First-principles data

1. RuCu4 (I4/mmm): r2SCAN+SOC atomic volume 12 Å^3/atom
2. Hf2PdAg (P4/mmm), using the Lu2PdAg cell parameters: DFT-PBEsol minimum optical phonon frequency ω_min at the Γ point (imaginary modes negative) 39.07 cm^-1
3. GaB3P4 (Cm): PET-OMAD-S (machine-learned potential) arithmetic mean of the Voigt and Reuss shear moduli 96.68 GPa, Hill Young's modulus E_H 233.7 GPa, maximum zone-centre vibrational frequency of the computational cell 734.0 cm^-1, mixing energy relative to BP and GaP in the P63mc structure 185.4 meV per atom, ν_VRH 0.208, empirically estimated Vickers hardness 14.60 GPa
4. MgZn3Se3Te (Amm2), under biaxial strain of -1.5% in the (001) plane: DFT (LDA) E_strained − E_unstrained 2.495 meV per atom, mean in-plane stress σ_∥ (positive = tensile) -1.100 GPa
5. CdCoOS (P4/nmm): DFT-HSE06 net magnetization 0.7 μB/atom
6. ZnAt2 (I-42d): rev-vdW-DF2 atomic volume 41 Å^3/atom
7. Eu2Au4ZnGaIn2 (C222): DFT-r2SCAN net magnetization 1.4 μB/atom
8. Lu2TiNbGe2 (P-4m2): PET-OMat-S (machine-learned potential) B_0 95 GPa
9. Cd2SnSiSb4 (I-4): DFT-PBEsol atomic volume 32 Å^3/atom
10. ordered Nb0.5Ta0.5Mo2 (Cmmm), +4.5% [100]/[001] shear strain: DFT-PBEsol minimum optical phonon frequency ω_min at the Γ point (imaginary modes negative) 158.8 cm^-1
11. Zr6PdIn (Pm-3): HSE12 ν_VRH 0.320, polycrystalline longitudinal sound velocity 4.804 km s⁻¹, transverse sound velocity v_t of the polycrystalline aggregate 2.471 km s⁻¹, Debye temperature Θ_D from the average sound velocity 296.6 K
12. GaAlNSb (Cc): DFT-PBEsol B_0 98 GPa
13. Pb4CdSTe4 (R-3m), biaxially strained by +1.6% in the (0001) plane, cell otherwise fixed: PET-OMAD-S (machine-learned potential) E_strained − E_unstrained 4.426 meV per atom, mean in-plane stress σ_∥ (positive = tensile) 1.425 GPa
14. EuMn2Bi2 (P-3m1): DFT-r2SCAN (remark: not the ground state) atomic volume 30 Å^3/atom
15. Li2SiS3 (Cmc21): WC calculated E_g (direct) 3.033 eV
16. rock-salt MgSe (Fm-3m), -1.5% uniaxial strain along [111]: SCAN+rVV10 atomic volume 20 Å^3/atom
17. SrCaBiSbO6 (R3): DFT-PBEsol B_0 124 GPa
18. MnFePtGa (F-43m): DFT-HSE06 calculated bandgap energy 0.0 eV
19. CoMn2Ni (P4/mmm), using the CoPt2Ni cell parameters: DFT-HSE06 calculated bandgap energy 0.0 eV
20. InAlSb2 (P-4m2), +0.8% biaxial strain in the (001) plane: PET-MAD-S 1.6+D3(BJ) (machine-learned potential) atomic volume 32 Å^3/atom
21. Ga5P2As2Sb (I-4m2): DFT-r2SCAN electron band mass 0.08 mₑ
22. WOBr3 (C2/m): DFT (LDA) DOS within ~0.2 eV of E_F 0.915 states/eV per atom
23. Si3Ge2Sn (I-4m2): DFT-PBEsol B_0 74 GPa
24. MgHf3N4 (Pm-3m): MACE-MPA-0 (machine-learned potential) minimum optical phonon frequency ω_min at the Γ point (imaginary modes negative) 102.7 cm^-1